## rhombohedral CsGeI₃(112̄0)/cubic In₂O₃(110) stack
r²SCAN+rVV10 with HSE06 band edges results
valence offset (film less substrate): 2.95 eV
conduction offset (film less substrate): 1.41 eV

## P-3m1 HfS2(0001) on F-43m CdSe(110)
r²SCAN+rVV10 with HSE06 band edges results
valence offset (film less substrate): -0.48 eV
conduction offset (film less substrate): -0.03 eV

## tetragonal AlInP₂(100) [zincblende (110)]/tetragonal CdSnP₂(110) stack
r²SCAN+rVV10 with HSE06 band edges results
remark: not checked against measurements
valence offset (film less substrate): -0.36 eV
conduction offset (film less substrate): 0.62 eV

## Cmcm AgCuS(001) on P-3m1 HfSe2(0001)
r²SCAN+rVV10 with HSE06 band edges results
valence offset (film less substrate): 0.04 eV
conduction offset (film less substrate): 0.17 eV

## rhombohedral RbErO₂(101̄4)/wolframite InNbO₄(110) stack
r²SCAN+rVV10 with HSE06 band edges results
remark: 4f levels left out
valence offset (film less substrate): 1.27 eV
conduction offset (film less substrate): 1.49 eV

## orthorhombic Sr₂Si(100)/monoclinic ZnSiO₃(100) stack
r²SCAN+rVV10 with HSE06 band edges results
valence offset (film less substrate): 4.34 eV
conduction offset (film less substrate): -0.42 eV

## I-42d MgSiAs2(001) on I-42d MgGeAs2(001), fit 2
r²SCAN+rVV10 with HSE06 band edges results
remark: not checked against measurements
valence offset (film less substrate): -0.21 eV
conduction offset (film less substrate): 0.04 eV

## monoclinic ZnWO₄(010)/orthorhombic Ba₂ZnAs₂(010) stack
r²SCAN+rVV10 with HSE06 band edges results
valence offset (film less substrate): -3.27 eV
conduction offset (film less substrate): -0.04 eV